DFT results

According to r²SCAN, Ca₂TaWN₅ [Cmc2₁] (remark: signs depend on the cell's orientation) has a piezoelectric charge coefficient d15 of 20.1 pC/N, a piezoelectric charge coefficient d24 of 9.4 pC/N, a piezoelectric charge coefficient d31 of -2.6 pC/N, a piezoelectric charge coefficient d32 of -22.7 pC/N and a piezoelectric charge coefficient d33 of 13.6 pC/N.
At the r²SCAN level, Sr₄Zr₄O₁₁ [Pm] (remark: signs depend on the cell's orientation) shows a piezoelectric charge coefficient d11 of -5.0 pC/N, a piezoelectric charge coefficient d12 of 2.3 pC/N, a piezoelectric charge coefficient d13 of -0.8 pC/N, a piezoelectric charge coefficient d15 of -0.2 pC/N, a piezoelectric charge coefficient d24 of 3.7 pC/N and a piezoelectric charge coefficient d26 of -1.8 pC/N.
At the r2SCAN+rVV10 and r2SCAN level, SrCaMgAsP [Cmc2₁] (remark: signs depend on the cell's orientation) shows a piezoelectric charge coefficient d15 of 0.7 pC/N, a piezoelectric charge coefficient d24 of 7.6 pC/N, a piezoelectric charge coefficient d31 of -0.5 pC/N, a piezoelectric charge coefficient d32 of 13.2 pC/N and a piezoelectric charge coefficient d33 of -19.0 pC/N.
At the r2SCAN and PBEsol+U level, Zn3MnSe4 [I-42m] (remark: signs depend on the cell's orientation) shows a piezoelectric charge coefficient d14 of 0.9 pC/N and a piezoelectric charge coefficient d36 of 0.7 pC/N.
At the r2SCAN+U and HSE06 level, ZnNiMnO4 [P4122] (remark: signs depend on the cell's orientation) shows a piezoelectric charge coefficient d14 of -0.1 pC/N.
According to r2SCAN+rVV10 and r2SCAN, AgInTeS [Cc] (remark: signs depend on the cell's orientation) has a piezoelectric charge coefficient d11 of -2.4 pC/N, a piezoelectric charge coefficient d12 of 1.9 pC/N, a piezoelectric charge coefficient d13 of 0.8 pC/N, a piezoelectric charge coefficient d15 of -11.9 pC/N, a piezoelectric charge coefficient d24 of 11.5 pC/N and a piezoelectric charge coefficient d26 of 7.2 pC/N.
At the r2SCAN+rVV10 and r2SCAN level, ZnGaAlTe4 [I-4] (remark: signs depend on the cell's orientation) shows a piezoelectric charge coefficient d14 of 1.6 pC/N, a piezoelectric charge coefficient d15 of 0.7 pC/N, a piezoelectric charge coefficient d31 of 0.4 pC/N and a piezoelectric charge coefficient d36 of 2.0 pC/N.
According to r2SCAN+rVV10 and r2SCAN, SrCaZnSb2 [Cmc21] (remark: signs depend on the cell's orientation) has a piezoelectric charge coefficient d15 of 3.0 pC/N, a piezoelectric charge coefficient d24 of 12.3 pC/N, a piezoelectric charge coefficient d31 of 4.4 pC/N, a piezoelectric charge coefficient d32 of 10.5 pC/N and a piezoelectric charge coefficient d33 of -21.9 pC/N.
According to r2SCAN+rVV10 and r2SCAN, BaAg₂SiTeSe₃ [P1] (remark: signs depend on the cell's orientation) has a piezoelectric charge coefficient d31 of -5.7 pC/N, a piezoelectric charge coefficient d32 of 1.5 pC/N, a piezoelectric charge coefficient d33 of 1.5 pC/N, a piezoelectric charge coefficient d34 of 0.7 pC/N, a piezoelectric charge coefficient d35 of -4.3 pC/N and a piezoelectric charge coefficient d36 of -11.1 pC/N.
According to r²SCAN, high-temperature La₂WO₆ (remark: signs depend on the cell's orientation) has a piezoelectric charge coefficient d15 of 3.9 pC/N, a piezoelectric charge coefficient d24 of -2.2 pC/N, a piezoelectric charge coefficient d31 of 2.5 pC/N, a piezoelectric charge coefficient d32 of 2.1 pC/N and a piezoelectric charge coefficient d33 of -2.5 pC/N.
According to r2SCAN+U and HSE06, Sr₄V₄O₁₁ [Pm] (remark: signs depend on the cell's orientation) has a piezoelectric charge coefficient d11 of -5.2 pC/N, a piezoelectric charge coefficient d12 of 1.2 pC/N, a piezoelectric charge coefficient d13 of 0.6 pC/N, a piezoelectric charge coefficient d15 of -2.9 pC/N, a piezoelectric charge coefficient d24 of 5.4 pC/N and a piezoelectric charge coefficient d26 of -2.3 pC/N.
At the r2SCAN+rVV10 and r2SCAN level, SrBr₂·6H₂O [P321] (remark: signs depend on the cell's orientation) shows a piezoelectric charge coefficient d11 of 0.3 pC/N and a piezoelectric charge coefficient d14 of -2.9 pC/N.
At the r²SCAN level, CdSiP₂ [I4̄2d] (remark: signs depend on the cell's orientation) shows a piezoelectric charge coefficient d14 of 3.2 pC/N and a piezoelectric charge coefficient d36 of -0.3 pC/N.
At the r²SCAN level, Sc₂P₃N₇ [P4̄2₁m] (remark: signs depend on the cell's orientation) shows a piezoelectric charge coefficient d14 of 5.8 pC/N and a piezoelectric charge coefficient d36 of 2.4 pC/N.
At the r²SCAN level, HfZrO₄ [P2₁] (remark: signs depend on the cell's orientation) shows a piezoelectric charge coefficient d14 of 0.2 pC/N, a piezoelectric charge coefficient d16 of 7.5 pC/N, a piezoelectric charge coefficient d21 of -2.3 pC/N, a piezoelectric charge coefficient d22 of -1.8 pC/N, a piezoelectric charge coefficient d23 of -3.6 pC/N and a piezoelectric charge coefficient d25 of 0.6 pC/N.
According to r2SCAN+rVV10 and PBEsol+U, Zn₂MnTe₃ [Cc] (remark: signs depend on the cell's orientation) has a piezoelectric charge coefficient d11 of 0.4 pC/N, a piezoelectric charge coefficient d12 of -0.4 pC/N, a piezoelectric charge coefficient d13 of -0.1 pC/N, a piezoelectric charge coefficient d15 of 1.1 pC/N, a piezoelectric charge coefficient d24 of 1.6 pC/N and a piezoelectric charge coefficient d26 of -0.8 pC/N.
According to r²SCAN, BaSc₂F₈ [C2] (remark: signs depend on the cell's orientation) has a piezoelectric charge coefficient d34 of -11.2 pC/N and a piezoelectric charge coefficient d36 of -14.6 pC/N.
According to r²SCAN, Co₄SnS₈ [F4̄3m] (remark: signs depend on the cell's orientation) has a piezoelectric charge coefficient d14 of 0.9 pC/N.
At the r2SCAN and HSE06 level, Gd₃InO₆ [Cmc2₁] (remark: signs depend on the cell's orientation) shows a piezoelectric charge coefficient d15 of 6.7 pC/N, a piezoelectric charge coefficient d24 of 12.0 pC/N, a piezoelectric charge coefficient d31 of -1.5 pC/N, a piezoelectric charge coefficient d32 of 2.4 pC/N and a piezoelectric charge coefficient d33 of 1.0 pC/N.
At the r2SCAN+U and HSE06 level, ZnNi₂WO₆ [R3] (remark: signs depend on the cell's orientation) shows a piezoelectric charge coefficient d11 of 7.1 pC/N, a piezoelectric charge coefficient d14 of -19.4 pC/N, a piezoelectric charge coefficient d15 of -44.3 pC/N, a piezoelectric charge coefficient d22 of -8.2 pC/N, a piezoelectric charge coefficient d31 of -6.2 pC/N and a piezoelectric charge coefficient d33 of -11.7 pC/N.
At the r2SCAN+rVV10 and r2SCAN level, MgZnSe2 [P3m1] (remark: signs depend on the cell's orientation) shows a piezoelectric charge coefficient d15 of 8.2 pC/N, a piezoelectric charge coefficient d22 of 3.5 pC/N, a piezoelectric charge coefficient d31 of 2.2 pC/N and a piezoelectric charge coefficient d33 of -3.9 pC/N.
According to r²SCAN, Cu₂ZnGeSe₂S₂ [Pmn2₁] (remark: signs depend on the cell's orientation) has a piezoelectric charge coefficient d15 of 0.7 pC/N, a piezoelectric charge coefficient d24 of 0.0 pC/N, a piezoelectric charge coefficient d31 of 0.7 pC/N, a piezoelectric charge coefficient d32 of 0.8 pC/N and a piezoelectric charge coefficient d33 of -0.5 pC/N.
According to r2SCAN+rVV10 and r2SCAN, BaCaZnSb₂ [Cmc2₁] (remark: signs depend on the cell's orientation) has a piezoelectric charge coefficient d15 of 4.3 pC/N, a piezoelectric charge coefficient d24 of 15.3 pC/N, a piezoelectric charge coefficient d31 of 3.7 pC/N, a piezoelectric charge coefficient d32 of 9.1 pC/N and a piezoelectric charge coefficient d33 of -16.5 pC/N.
According to r2SCAN and HSE06, CuZnV2O7 [C2] (remark: signs depend on the cell's orientation) has a piezoelectric charge coefficient d34 of -2.8 pC/N and a piezoelectric charge coefficient d36 of -0.9 pC/N.